Computed values

r2SCAN+rVV10 run on HfNbS4 in P2/m finished: shortest Nb–S bond length = 2.48 Å, shortest Hf–S bond length = 2.53 Å
r2SCAN+rVV10 run on Cs6CdS4 in P63mc finished: effective mass of electrons in the (001) plane = 0.45 mₑ, m_e* along c = 0.50 mₑ